Computed values

| Crystal | Space group | Method | Result |
|---|---|---|---|
| monoclinic Ca₂WO₅ | C2 | r²SCAN | V_zz(Ca) 2.69 ×10²¹ V/m²; EFG asymmetry parameter η at the Ca site 0.73; magnitude of the Ca quadrupole coupling constant 2.66 MHz; highest pure quadrupole resonance frequency of calcium 0.536 MHz; V_zz(W) 54.6 ×10²¹ V/m²; EFG asymmetry parameter η at the W site 0.38 |
| KGdP4O12 | P21/c | r²SCAN | V_zz(K) -1.51 ×10²¹ V/m²; EFG asymmetry parameter η at the K site 0.68; magnitude of the K quadrupole coupling constant 2.20 MHz; highest pure quadrupole resonance frequency of potassium 1.18 MHz; V_zz(Gd) -9.95 ×10²¹ V/m²; EFG asymmetry parameter η at the Gd site 0.97 |
| MgMnB4 | P6/mmm | r²SCAN | V_zz(Mg) 0.05 ×10²¹ V/m²; EFG asymmetry parameter η at the Mg site 0.00; magnitude of the Mg quadrupole coupling constant 0.219 MHz; highest pure quadrupole resonance frequency of magnesium 0.066 MHz; V_zz(Mn) 2.22 ×10²¹ V/m²; EFG asymmetry parameter η at the Mn site 0.00 |
| Ag5OF5 | C2/m | r²SCAN | V_zz(O) -8.23 ×10²¹ V/m²; EFG asymmetry parameter η at the O site 0.20; magnitude of the O quadrupole coupling constant 5.09 MHz; highest pure quadrupole resonance frequency of oxygen 1.52 MHz |
| Cs2KRuCl6 | Fm-3m | r2SCAN+rVV10 | V_zz(Cl) 14.6 ×10²¹ V/m²; EFG asymmetry parameter η at the Cl site 0.18; magnitude of the Cl quadrupole coupling constant 28.9 MHz; highest pure quadrupole resonance frequency of chlorine 14.5 MHz |
| rhombohedral ThCdAsN | R3̄m | r²SCAN | V_zz(Th) 5.95 ×10²¹ V/m²; EFG asymmetry parameter η at the Th site 0.00; magnitude of the Th quadrupole coupling constant 448 MHz; highest pure quadrupole resonance frequency of thorium 134 MHz; V_zz(Cd) 7.18 ×10²¹ V/m²; EFG asymmetry parameter η at the Cd site 0.00 |
| rhombohedral FrICl₂ | R3̄m | r2SCAN+rVV10 | V_zz(Fr) 8.05 ×10²¹ V/m²; EFG asymmetry parameter η at the Fr site 0.00; V_zz(I) 176 ×10²¹ V/m²; EFG asymmetry parameter η at the I site 0.00; magnitude of the I quadrupole coupling constant 2920 MHz; highest pure quadrupole resonance frequency of iodine 876 MHz |
| orthorhombic BaY₂ZnO₅ | Pnma | r²SCAN | V_zz(Ba) 11.4 ×10²¹ V/m²; EFG asymmetry parameter η at the Ba site 0.05; magnitude of the Ba quadrupole coupling constant 64.8 MHz; highest pure quadrupole resonance frequency of barium 32.4 MHz; V_zz(Zn) 4.58 ×10²¹ V/m²; EFG asymmetry parameter η at the Zn site 0.12 |
| monoclinic Y₆CTe₅ | C2/m | r2SCAN+rVV10 | V_zz(C) 0.27 ×10²¹ V/m²; EFG asymmetry parameter η at the C site 0.02 |
| Cu4GeP8 | I41/a | r²SCAN | V_zz(Cu) 3.89 ×10²¹ V/m²; EFG asymmetry parameter η at the Cu site 0.27; magnitude of the Cu quadrupole coupling constant 20.7 MHz; highest pure quadrupole resonance frequency of copper 10.5 MHz; V_zz(Ge) -0.15 ×10²¹ V/m²; EFG asymmetry parameter η at the Ge site 0.00 |
| orthorhombic Ba₂AgZn₂ | Amm2 | r²SCAN | V_zz(Ag) 7.43 ×10²¹ V/m²; EFG asymmetry parameter η at the Ag site 0.05 |
| rhombohedral MgCu₉In₂ | R3̄m | r²SCAN | V_zz(Mg) 1.10 ×10²¹ V/m²; EFG asymmetry parameter η at the Mg site 0.00; magnitude of the Mg quadrupole coupling constant 5.29 MHz; highest pure quadrupole resonance frequency of magnesium 1.59 MHz; V_zz(In) 2.72 ×10²¹ V/m²; EFG asymmetry parameter η at the In site 0.00 |
| rhombohedral K₂TlScBr₆ | R3 | r2SCAN+rVV10 | V_zz(Tl) 3.30 ×10²¹ V/m²; EFG asymmetry parameter η at the Tl site 0.00; V_zz(Sc) 0.106 ×10²¹ V/m²; EFG asymmetry parameter η at the Sc site 0.00; magnitude of the Sc quadrupole coupling constant 0.565 MHz; highest pure quadrupole resonance frequency of scandium 0.121 MHz |
| tetragonal Pt₂NiSn | I4/mmm | r²SCAN | V_zz(Ni) -2.62 ×10²¹ V/m²; EFG asymmetry parameter η at the Ni site 0.00; magnitude of the Ni quadrupole coupling constant 10.3 MHz; highest pure quadrupole resonance frequency of nickel 5.13 MHz; V_zz(Sn) -2.88 ×10²¹ V/m²; EFG asymmetry parameter η at the Sn site 0.00 |
| fresnoite-type Ba₂VSi₂O₈ | - | r2SCAN+U | V_zz(Ba) -14.9 ×10²¹ V/m²; EFG asymmetry parameter η at the Ba site 0.11; magnitude of the Ba quadrupole coupling constant 85.0 MHz; highest pure quadrupole resonance frequency of barium 42.6 MHz; V_zz(V) 10.5 ×10²¹ V/m²; EFG asymmetry parameter η at the V site 0.00 |
| orthorhombic YIn | Pnma | r²SCAN | V_zz(Y) 2.46 ×10²¹ V/m²; EFG asymmetry parameter η at the Y site 0.27; V_zz(In) 8.85 ×10²¹ V/m²; EFG asymmetry parameter η at the In site 0.52; magnitude of the In quadrupole coupling constant 165 MHz; highest pure quadrupole resonance frequency of indium 26.9 MHz |
| monoclinic Li₃MnSbO₆ | C2 | r2SCAN+U | V_zz(Mn) -2.02 ×10²¹ V/m²; EFG asymmetry parameter η at the Mn site 0.65; magnitude of the Mn quadrupole coupling constant 16.1 MHz; highest pure quadrupole resonance frequency of manganese 4.52 MHz; V_zz(Sb) 5.27 ×10²¹ V/m²; EFG asymmetry parameter η at the Sb site 0.03 |
| monoclinic CuIrTe₄ | C2/m | r2SCAN+rVV10 | V_zz(Cu) -3.75 ×10²¹ V/m²; EFG asymmetry parameter η at the Cu site 0.07; magnitude of the Cu quadrupole coupling constant 20.0 MHz; highest pure quadrupole resonance frequency of copper 9.99 MHz |
| Sm3Co2Ge3 | Cmcm | r²SCAN | V_zz(Co) -5.58 ×10²¹ V/m²; EFG asymmetry parameter η at the Co site 0.84; magnitude of the Co quadrupole coupling constant 56.6 MHz; highest pure quadrupole resonance frequency of cobalt 11.2 MHz |
| TiNbI6 | C2/m | r2SCAN+U+rVV10 | V_zz(Nb) 9.56 ×10²¹ V/m²; EFG asymmetry parameter η at the Nb site 0.81; magnitude of the Nb quadrupole coupling constant 73.9 MHz; highest pure quadrupole resonance frequency of niobium 11.6 MHz |
| tetragonal Tl₂MnGeTe₄ | I4̄2m | r2SCAN+rVV10 | V_zz(Tl) -4.98 ×10²¹ V/m²; EFG asymmetry parameter η at the Tl site 0.19; V_zz(Mn) -1.42 ×10²¹ V/m²; EFG asymmetry parameter η at the Mn site 0.00; magnitude of the Mn quadrupole coupling constant 11.4 MHz; highest pure quadrupole resonance frequency of manganese 3.41 MHz |
| tetragonal Zr₄GaGe₇ | I4̄m2 | r²SCAN | V_zz(Ga) -5.64 ×10²¹ V/m²; EFG asymmetry parameter η at the Ga site 0.00; magnitude of the Ga quadrupole coupling constant 23.3 MHz; highest pure quadrupole resonance frequency of gallium 11.7 MHz |
| monoclinic Rb₂ReI₂Cl₄ | C2/m | r2SCAN+rVV10 | V_zz(Cl) 14.0 ×10²¹ V/m²; EFG asymmetry parameter η at the Cl site 0.03; magnitude of the Cl quadrupole coupling constant 27.7 MHz; highest pure quadrupole resonance frequency of chlorine 13.9 MHz |
| C13H11NS2 | P-1 | r2SCAN+rVV10 | V_zz(N) -9.27 ×10²¹ V/m²; EFG asymmetry parameter η at the N site 0.29; magnitude of the N quadrupole coupling constant 4.58 MHz; highest pure quadrupole resonance frequency of nitrogen 3.77 MHz |